r²SCAN+rVV10 run on BiAl2SbO6 (R3) finished: shear modulus = 35 GPa, Young's modulus = 85 GPa